DFT results

Crystal & Space group & System & lab value & Functional & Result \\
\hline
NiCu5 & Amm2 & neutral Cu-on-Ni antisite, 36-atom cell & - & HSE06 & D(E) averaged from about 0.4 eV below to about 0.4 eV above E$_F$ 0.271 states/eV per atom \\
LiCdInSe$_3$ & P1 & - & - & HSE06 & V/N 27.2 Å3/atom \\
Y$_2$FeGa$_6$ & Fm$\bar{3}$m & (111)-oriented surface, 14.8 Å thick film & - & PBEsol & E$_{vac}$ − E$_F$ 4.23 eV \\
titanium trisulfide & Cmcm & two-dimensional structure, 2L & - & LDA & electron affinity 5.22 eV \\
SrMg$_2$Zn$_2$O$_5$ & C2/m & - & - & PBEsol & V/N 11.3 Å3/atom \\
FeSi2 & Fm-3m & (110) surface, 7.6 Å film & bulk FeSi2 (orthorhombic β, Cmce): band gap 0.85 eV (298 K, direct) & WC & calculated band-gap energy 0.00 eV \\
Hf$_2$PtAu & P2$_1$/m & (010)-oriented surface, 8.7 Å thick film & - & HSE06 & calculated band-gap energy 0.00 eV \\
TiCoNi$_2$Al$_2$ & Cmmm & - & - & PET-OMat-S (machine-learned potential) & Hill-averaged shear modulus G$_H$ 60.00 GPa; Hill Young's modulus E$_H$ 159.5 GPa; ν (Hill average) 0.329; v$_L$ (polycrystal) 6.174 km/s; speed of sound (shear waves, polycrystal) 3.116 km/s; Debye temperature from elastic wave velocities 448.7 K \\